Task: estimate the r2SCAN meta-GGA result for ordered Ge$_{1.5}$Si$_{1.5}$C in Pmm2, orthorhombic (-1.2% uniaxial strain along [001]).
Answer: maximum distance from Si to its first-shell neighbors 2.312 Å and mean transverse strain ε$_{trans}$ 0.336 %

Task: estimate the DFT (PBEsol) result for Co$_{2}$GeRuSi$_{2}$ in Amm2, orthorhombic (-1% uniaxial strain along [001]).
Answer: maximum distance from Si to its first-shell neighbors 2.876 Å and mean transverse strain ε$_{trans}$ 0.374 %

Q: What does r2SCAN meta-GGA give for Zr2PtNiSi4 in Cmc21 (+1.5% biaxial strain in the (001) plane)?
A: The maximum distance from Si to its first-shell neighbors is 3.072 Å and the out-of-plane strain ε$_{⊥}$ for the (001) orientation is -1.322 %.

Q: What does r2SCAN meta-GGA give for ordered TiSi$_{0.5}$Ge$_{0.5}$ in Pmmm, orthorhombic?
A: The maximum distance from Si to its first-shell neighbors is 2.914 Å.

Q: What does r2SCAN meta-GGA give for Rb2Si2Se5 in C2/c (-2.4% biaxial strain in the (001) plane)?
A: The maximum distance from Si to its first-shell neighbors is 2.319 Å and the out-of-plane strain ε$_{⊥}$ for the (001) orientation is 1.470 %.

Q: What does r2SCAN meta-GGA give for CoNiSi2 in Pmc21 (-1% biaxial strain in the (001) plane)?
A: The maximum distance from Si to its first-shell neighbors is 2.584 Å and the out-of-plane strain ε$_{⊥}$ for the (001) orientation is 0.800 %.

Q: What does HSE06 hybrid DFT give for C$_{6}$Ge$_{6}$Si$_{3}$Sn in Pm, monoclinic (-1% biaxial strain in the (001) plane)?
A: The maximum distance from Si to its first-shell neighbors is 1.990 Å and the out-of-plane strain ε$_{⊥}$ for the (001) orientation is 0.329 %.

Q: What does r2SCAN meta-GGA give for Ag$_{5}$Si in Amm2, orthorhombic (+2% uniaxial strain along [100])?
A: The maximum distance from Si to its first-shell neighbors is 2.909 Å and the mean transverse strain ε$_{trans}$ is -0.694 %.